Calculated properties

When Y2TlNa3O6 (C2/m, no. 12) is calculated with r2SCAN, the electrons per atom (filled shells, O 2p) is 5.0 and the band centre from the valence band top (filled shells, O 2p) is -1.24 eV.